Computed values

Formula, Theory, Vibrational zero-point energy change accompanying adsorption [eV], net charge of the adsorbed species by Bader analysis [e], ΔΦ (after minus before adsorption) at one adsorbate per 1.83 nm² [eV], Highest harmonic wavenumber of the adsorbate [cm⁻¹]
Ti(N(CH3)2)3Cp adsorbed on Al-terminated γ-TiAl(110), rev-vdW-DF2, 0.07, -0.24, -1.07, 3149